DFT results

compound	case	method	remark	shortest adsorbate–surface C–Ta distance [Å]	shortest adsorbate–surface O–Ta distance [Å]	shortest adsorbate–surface H–Ta distance [Å]	largest Si-O bond length change upon adsorption [Å]	largest Si-C bond length change upon adsorption [Å]	largest C-H bond length change upon adsorption [Å]
SiMe3(OEt) adsorbed on bare θ-TaN(0001), ending in Ta	coverage 1.12 per nm², intact	r²SCAN+rVV10	the surface is metastable, as it has a lower form; at best metastable, as a reacted form is lower in r2SCAN+rVV10	2.58	2.15	2.04	0.073	0.059	0.054